DFT results

Au$_{4}$Lu (I4/m) / PBEsol + spin-orbit coupling / high-energy cut-off of the phonon spectrum 18 meV
Tc$_{2}$Th (P6$_{3}$/mmc) / PBEsol + spin-orbit coupling / high-energy cut-off of the phonon spectrum 33 meV
In$_{4}$NiCa (Cmcm) / DFT-r2SCAN / high-energy cut-off of the phonon spectrum 26 meV
zinc-blende MgS, holes / PBEsol on HSE06 bands + spin-orbit coupling / high-energy cut-off of the phonon spectrum 54 meV
WTi$_{3}$ (Cmcm) / PBEsol + spin-orbit coupling / high-energy cut-off of the phonon spectrum 33 meV
Rh$_{2}$B (Pnma) / DFT-r2SCAN / high-energy cut-off of the phonon spectrum 72 meV
zinc-blende GaP (F$\bar{4}$3m), electrons / PBEsol on HSE06 bands (remark: The power factor isn't converged with the carriers' mesh of wavevectors) / high-energy cut-off of the phonon spectrum 48 meV
Ir$_{2}$RhSc$_{4}$ (R$\bar{3}$m) / PBEsol + spin-orbit coupling / high-energy cut-off of the phonon spectrum 39 meV
Dy5Ni2Sb (I4/mcm) / DFT-r2SCAN / high-energy cut-off of the phonon spectrum 20 meV
SnGaCa (P6$_{3}$/mmc) / PBEsol + spin-orbit coupling / high-energy cut-off of the phonon spectrum 28 meV
Pb$_{3}$Li$_{8}$ (R$\bar{3}$m) / DFT-r2SCAN / high-energy cut-off of the phonon spectrum 44 meV
Y4AsPSe2 (P2/m) / DFT-r2SCAN / high-energy cut-off of the phonon spectrum 38 meV
BaPtP (P213) / DFT-r2SCAN / high-energy cut-off of the phonon spectrum 42 meV
Al$_{6}$PdRu$_{5}$ (Immm) / DFT-r2SCAN / high-energy cut-off of the phonon spectrum 45 meV
Mn$_{5}$Nb$_{4}$Ti (P4/mmm) / DFT-r2SCAN / high-energy cut-off of the phonon spectrum 42 meV
hexagonal Mo$_{5}$Si$_{3}$ / DFT-r2SCAN / high-energy cut-off of the phonon spectrum 58 meV
CuAgAu2 (P4/mmm) / PBEsol + spin-orbit coupling / high-energy cut-off of the phonon spectrum 25 meV
SnZn$_{2}$Rh$_{3}$ (P$\bar{3}$m1) / PBEsol + spin-orbit coupling / high-energy cut-off of the phonon spectrum 30 meV
ordered NiGe$_{0.25}$Si$_{0.75}$ (P2$_{1}$/m) / DFT-PBEsol / high-energy cut-off of the phonon spectrum 50 meV
AgPt$_{5}$Si (P4/mmm) / PBEsol + spin-orbit coupling / high-energy cut-off of the phonon spectrum 48 meV
LaPdIn4 (Cmcm) / DFT-r2SCAN / high-energy cut-off of the phonon spectrum 24 meV
Zn$_{4}$Ag$_{8}$Ca (I4/mmm) / DFT-r2SCAN / high-energy cut-off of the phonon spectrum 29 meV
IrCoCaSi$_{2}$ (I$\bar{4}$m2) / PBEsol + spin-orbit coupling / high-energy cut-off of the phonon spectrum 56 meV
SnCuHf (P6$_{3}$mc) / PBEsol + spin-orbit coupling / high-energy cut-off of the phonon spectrum 28 meV
Ga$_{2}$Ni$_{3}$Ca (P6/mmm) / DFT-r2SCAN / high-energy cut-off of the phonon spectrum 39 meV
CoV$_{3}$Hf$_{2}$ (R$\bar{3}$m) / PBEsol + spin-orbit coupling / high-energy cut-off of the phonon spectrum 41 meV
tetragonal Ta$_{5}$Si$_{3}$ / DFT-r2SCAN / high-energy cut-off of the phonon spectrum 61 meV
TaTiB$_{2}$ (Amm2) / DFT-r2SCAN / high-energy cut-off of the phonon spectrum 90 meV
GaYI (P$\bar{3}$m1) / PBEsol + spin-orbit coupling / high-energy cut-off of the phonon spectrum 32 meV
GeS$_{2}$ (I$\bar{4}$2d), electrons / PBEsol on HSE06 bands + spin-orbit coupling / high-energy cut-off of the phonon spectrum 52 meV
AgCd2GaSe4 (I-42m), electrons / PBEsol on HSE06 bands / high-energy cut-off of the phonon spectrum 32 meV
Cu$_{2}$ThSi$_{2}$ (I4/mmm) / DFT-r2SCAN / high-energy cut-off of the phonon spectrum 51 meV